{"formula": "HfN", "sg": "No. 225", "case": "Os diffusion via vacancies, on Hf's site, paired with a vacancy of Hf", "xc": "PBEsol on r2SCAN geometries", "remark": "the same calculation in r2SCAN missed its lab check", "activation energy of diffusion at a fixed vacancy concentration [eV]": 2.65}
{"formula": "Ge", "sg": "No. 194", "case": "hexagonal-diamond structure, in tension along [0001], other stresses relaxed", "xc": "r2SCAN", "remark": "this method missed its lab check", "ideal tensile strength (first peak of the true stress) [GPa]": 14.6, "ratio of the ideal strength to the Young's modulus": 0.085}